crystal, symmetry, functional, hull distance [meV atom⁻¹], E_coh per atom [eV atom⁻¹], density ρ [g/cm³]
Ce3 K3 Te8 U1, "R-3m, No. 166", r2SCAN+rVV10, 37, 4.29, 5.02